Q: What does PBEsol (partly with r2SCAN force constants) + Boltzmann transport (3- and 4-phonon and isotope scattering) give for 4H-SiC (P63mc) (4H polytype, averaged over directions) (remark: not checked against measurements)?
A: The κ_lat(200 K) is 913 W/m-K, the κ_lat(300 K) is 425 W/m-K, the κ_lat(400 K) is 269 W/m-K and the κ_lat(600 K) is 155 W/m-K.
As measured, it has a thermal conductivity of 5 W/(cm K) (4H).